## Li3H3N2 (Pm)
N12 results
formation energy: -0.4 eV per atom